Calculated properties

r2SCAN gives rhombohedral La₃NiO₄ (R-3m, #166) a ρ_calc of 6.82 g/cm^3, a signed distance to the hull of all other phases (positive above) of 49 meV atom⁻¹, an E_coh per atom of 6.54 eV per atom and a density of states at the Fermi level of 0.14 per eV per atom.